LiN3O4·2H2O in C2/c, no. 15
functional: r²SCAN+rVV10 shifted to the HSE06 gap
static index of refraction (electronic only): 1.68
ion-clamped dielectric constant: 2.81
index of refraction at 589 nm: 1.72
long-wavelength Δn: 0.412
Δn(589 nm): 0.468
V-number: 22